Computed values

Compound, System, Functional, Remark, BH [GPa], Polycrystalline shear modulus in the Hill approximation [GPa]
Sr-substituted m-phase ZrO2 (P21/c) with a Sr cation fraction of 9.38% and a compensating O-vacancy fraction of 4.69%, "fully relaxed, single Zr29Sr3O61 SQS", r2SCAN+rVV10, not checked against measurements, 188, 76